DFT results

compound & symmetry & case & theory & result \\
\hline
alpha-Sn(1 1 1) surface & - & 11.3 Å film, hydrogen-capped & PBEsol & conduction band minimum below the vacuum level 4.49 eV \\
ordered W0.25Mo0.75(0 1 0) surface & #71 & 6.7 Å film & PET-MAD-S 1.6 (machine-learned potential) & γ_surf 3.14 J m⁻² \\
GaAl2BAs4 & Pm & neutral As vacancy (site 4 of 4), 32-atom cell & r2SCAN & average outward movement of the atoms coordinating the defect site 0.134 Å; largest atomic shift in the host crystal 0.648 Å \\
ScIn2Al3Mg3O12 & #8 & - & SevenNet-0 (machine-learned potential) & transverse sound velocity vt of the polycrystalline aggregate 3.762 km s⁻¹; Debye temperature derived from elastic moduli 557.7 K \\